Calculated properties

crystal; symmetry; system; theory; remark; result
non-crystalline In–Ga–Zn oxide with [In]:[Ga]:[Zn] = 4:2:3; -; "O atom (bonded to 3 In and 1 Ga; 3.34 Å from the defect) at an O vacancy holding one H (charge +1; as H on metal; the missing O was bonded to 3 In and 1 Zn; nearest metals In at 2.1 Å, In at 2.3 Å, Zn at 2.4 Å, In at 2.7 Å and Zn at 3.1 Å)"; HSE06 on r²SCAN geometries; "such values missed their lab check; a learned potential made the glass"; ¹⁷O C_Q 3.40 MHz
InAl7N8; Cm; nickel on the aluminum site (Ni_Al), ordered alloy, Wyckoff position 2a, coordinated by 4 N at an average distance of 1.91 Å; DFT-r2SCAN; -; "on-site magnetic moment of Ni in the +1 charge state, integrated over the PAW sphere 1.39 μB; on-site magnetic moment of Ni in the 0 charge state, integrated over the PAW sphere 1.78 μB; on-site magnetic moment of Ni in the -1 charge state, integrated over the PAW sphere 1.57 μB; on-site magnetic moment of Ni in the -2 charge state, integrated over the PAW sphere 0.92 μB"
Mo adatom on Pt(100); -; -; transition-state theory on PBEsol with r²SCAN+rVV10's prefactor; "the same calculation in r2SCAN+rVV10 missed its lab check on barriers; the adatom is metastable, as it's lower once it enters or rearranges the surface"; "hopping rate per path in the easiest direction at 25 °C 6.3e-19 s⁻¹; hopping rate per path in the easiest direction at 100 °C 1e-12 s⁻¹; hopping rate per path in the easiest direction at 250 °C 1.2e-05 s⁻¹; hopping rate per path in the easiest direction at 400 °C 0.11 s⁻¹"
dissociation of adsorbed SiClOH into SiOH* and Cl* on Si-terminated Mo5Si3(110); -; -; rev-vdW-DF2; -; "transition-state Si–Cl bond length for the bond being broken 2.96 angstrom; abs(ν_imag) at the TS, rigid slab 97 1/cm; q_Bader(ads) at the TS -0.56 e; ZPE correction to the forward barrier -0.02 eV"
W-O bond breaking by H2O2(aq), without O-O scission, in WO3 modeled as a WO2(OH)-OWO2OH cluster; -; with 3 extra explicit water molecules and 1 M etchant, route where the new group first attaches to the metal; r²SCAN-D4/SMD//B3LYP-D4; "this method missed its lab check; the change with temperature is unreliable; a lower path may exist; the metal has fewer neighbors than in many solids, so may react far more easily than its film; the metal may hold too few waters; ωB97M-V's barriers on metals are below measured ones; forms with a further bridge, which can be much lower, were left out"; log10(k_Eyring/s⁻¹) per bond at 80 °C with 1 mol/L etchant 5.3
isolated neutral Br–Te diatomic system; -; for the lowest-energy unrestricted determinant found; scalar-relativistic r²SCAN; -; "number of spin-up minus spin-down electrons with the atoms 1.3 Å apart 1; number of spin-up minus spin-down electrons with the atoms 1.4 Å apart 1; number of spin-up minus spin-down electrons with the atoms 1.5 Å apart 1; number of spin-up minus spin-down electrons with the atoms 1.6 Å apart 1; number of spin-up minus spin-down electrons with the atoms 1.8 Å apart 1; number of spin-up minus spin-down electrons with the atoms 2 Å apart 1"
NH3-aided aqueous reaction of water with the Ga2O3 model cluster Ga(OH)2(H2O)-OGa(OH)2(H2O) that breaks the Ga–O bond; -; 3 additional explicit water molecules, 1 M etchant, hydrolysis; ωB97M-V/SMD//B3LYP-D4; "this method missed its lab check; the metal has fewer neighbors than in many solids, so may react far more easily than its film; the metal may hold too few waters; ωB97M-V's barriers on metals are below measured ones; forms with a further bridge, which can be much lower, were left out"; "free energy of activation ΔG_act (25 °C, max. rise from reactants or any prior minimum) 31.9 kJ/mol; log10(k_Eyring/s⁻¹) per bond at 25 °C with 1 mol/L etchant 7.2"
RhO[MeC(NMe)2] on the Rh(111) surface; -; Me-amd: N,N'-dimethylacetamidinate; optB88-vdW//rev-vdW-DF2; the same calculation in rev-vdW-DF2 missed its lab check; formation energy w.r.t. Rh(s) + CH4(g) + NH3(g) + H2O(g) + H2(g) 4.30 eV
Al atom dissolved interstitially in amorphous La2Si2O7; -; total charge +2, E_F halfway between the band edges, sample mean over cells with the metal at each cell's lowest-energy site; PBEsol on r²SCAN geometries; "not checked against measurements; a learned potential made the glass; charge or spin leaves the guest in some cells"; "E_sol (ref. bulk Al) -1.20 eV; solution energy relative to a free Al atom -5.01 eV"
a-SiO2 with an OH site density of 4.1 sites/nm²; -; "reaction O-H* + Ru(C6H6)(chd) → O-Ru(C6H6)(chd·H)* (Ru(C6H6)(chd) = (benzene)(1,3-cyclohexadiene)ruthenium) at a full inhibitor layer of (dimethylamino)trimethylsilane (bound by SiMe3(NMe2) + H* → SiC3H9* + C2H7N; 2.8 per nm²), 1.45 nm² periodic slab model"; r²SCAN+rVV10; "not checked against measurements; a spectator ligand has slipped on or left its metal; one patch of a glass that a learned potential made; the slab has a lower form"; "ΔE_TS (vs. separated reactants) 2.89 eV; ΔE‡ (from the adsorbed state) 3.53 eV; E_TS(inhibited) − E_TS(uninhibited), each at its best site 3.22 eV; reaction energy with the products still adsorbed, referenced to the separated reactants 2.35 eV"
amorphous In-Ga-Zn oxide (In:Ga:Zn = 10:1:1); -; O atom (bonded to 3 In and 1 Ga at 1.84 to 2.32 Å) (the lower in coupling of 2 such), defect-free, quenched sample 1; LAK on r²SCAN geometries; "such values missed their lab check; a learned potential made the glass"; ¹⁷O C_Q -2.46 MHz
bare copper(111); -; "tricarbonyl(trimethylenemethane)ruthenium adsorbed on a full inhibitor layer of benzotriazole (bound by benzotriazole → C6H4N3* + ½ H2; 4.7 per nm²), less one molecule per cell,, surface cell area 1.48 nm², p = 10 Pa"; transition-state theory on r²SCAN+rVV10; "not checked against measurements; with estimated vibrations"; log10 of the equilibrium fractional coverage by the intact molecule at 250 °C, ignoring reactions -8.9